First-principles data

- NbW₂C₃ in No. 187: HSE06 D(E) averaged from about 0.4 eV below to about 0.4 eV above EF 0.290 states/eV per atom
- Ta₅NbAs₃P₃ in No. 156, B on the P site (BP) (site 1 of 3), on 1 of 9 sublattice sites: r2SCAN D(E) averaged from about 0.4 eV below to about 0.4 eV above EF 0.345 states/eV per atom
- TiWRu₃Co₃ in No. 99, Zr on the Ti site (ZrTi), on 1 of 4 sublattice sites: r2SCAN+rVV10+SOC D(E) averaged from about 0.4 eV below to about 0.4 eV above EF 1.048 states/eV per atom
- Zr₂TaWC₄ in No. 10, neutral vacancy on the Zr sublattice (VZr) (site 1 of 2), 32-atom supercell: r2SCAN D(E) averaged from about 0.4 eV below to about 0.4 eV above EF 0.267 states/eV per atom
- HfIrRh₂ in No. 123, neutral Rh-on-Hf antisite (RhHf), 32-atom supercell: LDA D(E) averaged from about 0.4 eV below to about 0.4 eV above EF 0.814 states/eV per atom
- Pt₂B in No. 194, Mg on the Pt site (MgPt), on 1 of 16 sublattice sites: HSE06 D(E) averaged from about 0.4 eV below to about 0.4 eV above EF 0.320 states/eV per atom
- Hf₆PdAs₂ in No. 157: HSE06 D(E) averaged from about 0.4 eV below to about 0.4 eV above EF 0.443 states/eV per atom
- Nb₆FeRh in No. 200, neutral Nb-on-Rh antisite (NbRh), 32-atom supercell: r2SCAN+rVV10 D(E) averaged from about 0.4 eV below to about 0.4 eV above EF 0.798 states/eV per atom
- SrPd₂Bi in No. 166: HSE12 (remark: doubtful) D(E) averaged from about 0.4 eV below to about 0.4 eV above EF 0.330 states/eV per atom
- TaTi₄C₅ in No. 87, neutral vacancy on the C sublattice (VC) (next to 2 Ta and 4 Ti), 30-atom supercell: HSE06 D(E) averaged from about 0.4 eV below to about 0.4 eV above EF 0.162 states/eV per atom
- Ir₂Si in No. 62, Ge on the Si site (GeSi), on 1 of 8 sublattice sites: HSEsol D(E) averaged from about 0.4 eV below to about 0.4 eV above EF 0.317 states/eV per atom
- Ag₂Cu₇ in No. 148, Pd on the Cu site (PdCu) (next to 6 Ag and 6 Cu), on 1 of 28 sublattice sites: HSE06 D(E) averaged from about 0.4 eV below to about 0.4 eV above EF 0.235 states/eV per atom
- Sc₃HfAl₈ in No. 156: PBEsol D(E) averaged from about 0.4 eV below to about 0.4 eV above EF 0.530 states/eV per atom
- Sc₆Ru₅Fe in No. 12, Ni on the Ru site (NiRu) (site 1 of 3), on 1 of 10 sublattice sites: HSE12s D(E) averaged from about 0.4 eV below to about 0.4 eV above EF 0.441 states/eV per atom, spin polarization ratio near the Fermi energy -14.10 %, net spin magnetisation per cell 5.156 μ_B, maximum local spin moment 3.374 μ_B
- Y₂FeRu₃As₂P₂ in No. 5: r2SCAN D(E) averaged from about 0.4 eV below to about 0.4 eV above EF 0.393 states/eV per atom, formation energy referenced to the I4mm phases of YRu₂AsP and YFe₂AsP 16.01 meV per atom
- TiRhAl5 in P4/mmm, Ni substituting for Rh, 1 in 4: r2SCAN+SOC D(E) averaged from about 0.4 eV below to about 0.4 eV above EF 0.382 states/eV per atom
- Sr₂CaCu₂ in No. 127, La on the Ca site (LaCa), on 1 of 6 sublattice sites: PBEsol D(E) averaged from about 0.4 eV below to about 0.4 eV above EF 0.693 states/eV per atom
- full-Heusler MnCo₂Ge, As on the Co site (AsCo), doped with 25% arsenic: LDA D(E) averaged from about 0.4 eV below to about 0.4 eV above EF 0.911 states/eV per atom, spin polarization ratio near the Fermi energy -25.11 %, net spin magnetisation per cell 8.182 μ_B, maximum local spin moment 2.982 μ_B
- NiAu₄Ag in No. 123, neutral He interstitial (Heᵢ), 24-atom supercell: r2SCAN D(E) averaged from about 0.4 eV below to about 0.4 eV above EF 0.568 states/eV per atom
- Ti₅Si₂Bi in No. 69, Al on the Si site (AlSi), on 1 of 8 sublattice sites: HSE12s D(E) averaged from about 0.4 eV below to about 0.4 eV above EF 0.768 states/eV per atom
- YMnAlS₄ in No. 74: SOGGA (remark: not the ground state) D(E) averaged from about 0.4 eV below to about 0.4 eV above EF 0.172 states/eV per atom, spin polarization ratio near the Fermi energy 61.16 %, maximum local spin moment 4.199 μ_B
- Y₂Zn₃Ge in No. 69: r2SCAN+rVV10 D(E) averaged from about 0.4 eV below to about 0.4 eV above EF 0.487 states/eV per atom
- epsilon-titanium monoxide, Rh on the Ti site (RhTi) (3-fold site), on 1 of 18 sublattice sites: SOGGA D(E) averaged from about 0.4 eV below to about 0.4 eV above EF 0.273 states/eV per atom
- CaYPd₆ in No. 123: PBEsol D(E) averaged from about 0.4 eV below to about 0.4 eV above EF 0.776 states/eV per atom
- Sc₃P₂ in No. 62, As on the P site (AsP) (8-fold site), doped with 12.5% arsenic: HSE06 D(E) averaged from about 0.4 eV below to about 0.4 eV above EF 0.470 states/eV per atom
- Ba6PtAu2P in R3, neutral Au vacancy (site 2 of 2), 40-atom cell: HSE06 D(E) averaged from about 0.4 eV below to about 0.4 eV above EF 0.645 states/eV per atom
- D022 NbAl3 in I4/mmm, Zn substituting for Nb, 1 in 9: HSEsol D(E) averaged from about 0.4 eV below to about 0.4 eV above EF 0.153 states/eV per atom
- Ba3YNb2O9 in P-3m1, neutral Nb interstitial, 30-atom cell: optB88-vdW D(E) averaged from about 0.4 eV below to about 0.4 eV above EF 0.236 states/eV per atom
- HoFe₃BC in No. 194: mBEEF D(E) averaged from about 0.4 eV below to about 0.4 eV above EF 0.995 states/eV per atom, spin polarization ratio near the Fermi energy -68.38 %, maximum local spin moment 3.439 μ_B
- γ′-TaCo₃, Be on the Co site (BeCo), doped with 16.7% beryllium: PBEsol D(E) averaged from about 0.4 eV below to about 0.4 eV above EF 0.598 states/eV per atom
- Ba2MgZnGe2 in C2/m: r2SCAN+D3(BJ)-ATM D(E) averaged from about 0.4 eV below to about 0.4 eV above EF 0.218 states/eV per atom
- Fe₃CoPd₂Ni₆ in No. 6, Mn on the Fe site (MnFe) (next to 9 Ni and 3 Pd), on 1 of 6 sublattice sites: HSE06 D(E) averaged from about 0.4 eV below to about 0.4 eV above EF 0.217 states/eV per atom, spin polarization ratio near the Fermi energy -9.28 %, net spin magnetisation per cell 36.09 μ_B, maximum local spin moment 4.122 μ_B